HSE06 on r2SCAN geometries gives GaN (P63mc) with Hf on 2.78% of the Ga sites (1.2×10²¹ cm⁻³) (periodic array of neutral dopants, at the undoped r2SCAN lattice, no spin-orbit coupling) (remark: this method missed its lab check) a rigid-band optical mass m*_opt along c of the undoped crystal at matched electron density of 0.413 mₑ and a Drude effective mass transverse to the c axis of the dopant-free host with the same number of electrons in rigid bands of 0.465 mₑ.
TASK on r2SCAN geometries predicts that wz-CdS (P6_3mc) with 1.39% Cl substitution on the S sublattice, 2.8×10²⁰ cm⁻³ (non-SOC calculation, ordered array of charge-neutral dopants, undoped r2SCAN+rVV10 cell parameters) (remark: the same calculation in HSE06 missed its lab check) has a rigid-band optical mass m*_opt along c of the undoped crystal at matched electron density of 0.306 mₑ and a Drude effective mass transverse to the c axis of the dopant-free host with the same number of electrons in rigid bands of 0.346 mₑ.
HSE06 on r2SCAN geometries predicts that tin-doped α-Ga2O3 (R-3c), 6.25% Ga-site substitution, 2.6×10²¹ cm⁻³ (periodic charge-neutral doping, pristine r2SCAN lattice constants, SOC not included) (remark: this method missed its lab check) has a rigid-band optical mass m*_opt along c of the undoped crystal at matched electron density of 0.538 mₑ and a Drude effective mass transverse to the c axis of the dopant-free host with the same number of electrons in rigid bands of 0.501 mₑ.
DFT (r2SCAN) gives GaAlAs2 (P-4m2) with Te on 3.12% of the As sites (6.8×10²⁰ cm⁻³) (ordered alloy, periodic array of neutral dopants, at the undoped r2SCAN lattice, no spin-orbit coupling) (remark: the same calculation in HSE06 missed its lab check) a rigid-band optical mass m*_opt along c of the undoped crystal at matched electron density of 0.387 mₑ and a Drude effective mass transverse to the c axis of the dopant-free host with the same number of electrons in rigid bands of 0.306 mₑ.
HSE06 on r2SCAN geometries predicts that Si-substituted InAlP2 (P-4m2, 12.5% of the In sublattice, dopant concentration 1.4×10²¹ cm⁻³) (ordered-alloy model without spin-orbit coupling, periodic arrangement of neutral dopant atoms, undoped bulk r2SCAN cell dimensions) (remark: this method missed its lab check) has a rigid-band optical mass m*_opt along c of the undoped crystal at matched electron density of 0.365 mₑ and a Drude effective mass transverse to the c axis of the dopant-free host with the same number of electrons in rigid bands of 0.487 mₑ.
DFT (r2SCAN) gives GaAlAs2:Cd (P-4m2, [Cd] = 3.4×10²⁰ cm⁻³, 3.12% of Ga sites) (ordered-alloy model without spin-orbit coupling, periodic arrangement of neutral dopant atoms, undoped bulk r2SCAN cell dimensions) (remark: the same calculation in HSE06 missed its lab check) a Drude optical mass parallel to c for the rigid valence bands of the undoped host with the same number of holes of 0.465 mₑ and an optical effective mass perpendicular to the c axis of the undoped host in the rigid-band approximation at the same hole concentration of 0.469 mₑ.
DFT (r2SCAN) gives InAlP2:Mg (P-4m2, [Mg] = 3.4×10²⁰ cm⁻³, 3.12% of Al sites) (ordered-alloy model without spin-orbit coupling, periodic arrangement of neutral dopant atoms, undoped bulk r2SCAN cell dimensions) (remark: the same calculation in HSE06 missed its lab check) a Drude optical mass parallel to c for the rigid valence bands of the undoped host with the same number of holes of 0.715 mₑ and an optical effective mass perpendicular to the c axis of the undoped host in the rigid-band approximation at the same hole concentration of 0.541 mₑ.
DFT (r2SCAN) gives crystalline InGaZnO4 (R3m) containing 4.9×10²⁰ cm⁻³ of substitutional Ta on 4% of the Ga positions (crystalline, separate Ga and Zn layers, periodic dopants (q = 0), undoped r2SCAN cell, w/o SOC) (remark: the same calculation in HSE06 missed its lab check) a rigid-band optical mass m*_opt along c of the undoped crystal at matched electron density of 0.424 mₑ and a Drude effective mass transverse to the c axis of the dopant-free host with the same number of electrons in rigid bands of 0.411 mₑ.
DFT (r2SCAN) gives Y-doped InGaZnO4 (R3m, 11.1% of Zn sites substituted, 1.4×10²¹ cm⁻³) (crystalline, separate Ga and Zn layers, periodic dopants (q = 0), undoped r2SCAN cell, w/o SOC) (remark: the same calculation in HSE06 missed its lab check) a rigid-band optical mass m*_opt along c of the undoped crystal at matched electron density of 0.519 mₑ and a Drude effective mass transverse to the c axis of the dopant-free host with the same number of electrons in rigid bands of 0.444 mₑ.
DFT (r2SCAN) predicts that crystalline InGaZnO4 (R3m) containing 7.7×10²⁰ cm⁻³ of substitutional B on 6.25% of the Zn positions (crystalline, separate Ga and Zn layers, periodic dopants (q = 0, site sym. m), undoped r2SCAN cell, w/o SOC) (remark: the same calculation in HSE06 missed its lab check; another form is close in energy, and other methods may prefer it) has a rigid-band optical mass m*_opt along c of the undoped crystal at matched electron density of 0.395 mₑ and a Drude effective mass transverse to the c axis of the dopant-free host with the same number of electrons in rigid bands of 0.389 mₑ.
r2SCAN on r2SCAN+rVV10 geometries gives 2H-MoSe2 (space group P63/mmc) doped with 2.0×10²¹ cm⁻³ iodine occupying 6.25% of the selenium sites (layered crystal in bulk form, neutral dopant superlattice, r2SCAN+rVV10 cell parameters of the undoped host, SOC excluded) (remark: the same calculation in HSE06 missed its lab check) a rigid-band optical mass m*_opt along c of the undoped crystal at matched electron density of 0.777 mₑ and a Drude effective mass transverse to the c axis of the dopant-free host with the same number of electrons in rigid bands of 0.782 mₑ.
DFT (r2SCAN) predicts that wz-CdSe (P6_3mc) with 2.78% Al substitution on the Cd sublattice, 4.9×10²⁰ cm⁻³ (non-SOC calculation, ordered array of charge-neutral dopants, undoped r2SCAN+rVV10 cell parameters) (remark: the same calculation in HSE06 missed its lab check) has a rigid-band optical mass m*_opt along c of the undoped crystal at matched electron density of 0.311 mₑ and a Drude effective mass transverse to the c axis of the dopant-free host with the same number of electrons in rigid bands of 0.345 mₑ.